Simulation summary

MgAlSi2Te6 (P312) by r2SCAN → bulk modulus K 17 GPa
Sr2Fe2O5 (Ima2) by r²SCAN+U → bulk modulus K 128 GPa
ordered TiGe1.5Si0.5 (C2221) by r2SCAN → bulk modulus K 128 GPa
Ba5Hf3C2O10 (Pmma) by r2SCAN → bulk modulus K 94 GPa
gallium antimonate (P2/c) by r2SCAN → bulk modulus K 211 GPa
ordered CaTe0.5S0.5 (R-3m) by r²SCAN+rVV10 → bulk modulus K 51 GPa
Th3Be2GaSi4 (P-3m1) by r2SCAN → bulk modulus K 108 GPa
Na2IrN (Immm) by r2SCAN → bulk modulus K 70 GPa